Computed values

When the reaction MoH2Cp2(g) + 2 SiH4(g) → MoSi2(s) + CpH(g) + 5/2 C2H2(g) + 9/2 H2(g) is calculated with ωB97M(2) with measured sublimation enthalpies and rev-vdW-DF2's formation energy of the solid (remark: the same calculation in ωB97M-V missed its lab check), the 298 K reaction enthalpy is 3.16 eV.
When the reaction WOF4(g) + 5 SiH3N(CH3)2(g) → WSi2(s) + 5 CH3NCH2(g) + 2 SiF2(g) + SiO(g) + 10 H2(g) is calculated with CCSD(T) with measured sublimation enthalpies and rev-vdW-DF2's formation energy of the solid, the 298 K reaction enthalpy is 5.86 eV.
We ran ωB97M-V with measured sublimation enthalpies on the overall Pt(s) deposition reaction from Pt(CH3)2(CO)2(g) and H2(g), releasing 2 CO(g) and 2 CH4(g) (remark: this method missed its lab check) and found that its 298 K reaction enthalpy is -1.83 eV.
We ran CCSD(T) with measured sublimation enthalpies on the conversion of Ni(CO)4(g) + 2 O2(g) into elemental Ni(s) + 4 CO2(g) and found that its 298 K reaction enthalpy is -9.66 eV.
When the reaction Ru(C6H6)(chd)(g) + 31/3 O3(g) → Ru(s) + 12 CO2(g) + 7 H2O(g) (chd: 1,3-cyclohexadiene) is calculated with CCSD(T) with measured sublimation enthalpies, the 298 K reaction enthalpy is -84.89 eV.
We ran ωB97M(2) with measured sublimation enthalpies and rev-vdW-DF2's formation energy of the solid on the reaction Ti(CH3)2Cp2(g) + 1/2 Si2H6(g) → TiSi(s) + 16/7 CpH(g) + 3/2 H2(g) + 4/7 CH4(g) (remark: the same calculation in ωB97M-V missed its lab check) and found that its 298 K reaction enthalpy is 0.35 eV.
When the reaction Cu(hfac)2(g) + 4 O2(g) + 2 NH3(g) → Cu(s) + Hhfac(g) + 5 CO2(g) + N2(g) + 6 HF(g) (Hhfac: hexafluoroacetylacetone (enol), hfac: hexafluoroacetylacetonate) is calculated with ωB97M(2) with measured sublimation enthalpies (remark: the same calculation in ωB97M-V missed its lab check), the 298 K reaction enthalpy is -20.12 eV.